Crystal, Functional, Remark, Theoretical insulator band gap [eV]
Al2Zr2O7/ML WSe2, dielectric-dependent PBE0, a learned potential made the glass; this method failed its lab check, 6.333